Computed values

P occupying Si sites at a symmetric tilt boundary in C11b MoSi$_2$ (boundary plane (112), tilt axis [1-10]), 1.22 solute atoms per nm² / r²SCAN (remark: not checked against measurements) / segregation energy from the same sort of site in bulk MoSi$_2$ (negative if bound) at the most stable site: -0.78 eV